First-principles data

1. In<sub>2</sub>MgY (P4/mmm, #123): r2SCAN Y 4d projected DOS at the Fermi level (states/eV per Y atom) 0.56, In 5s projected DOS at the Fermi level (states/eV per In atom) 0.028, In 5p projected DOS at the Fermi level (states/eV per In atom) 0.21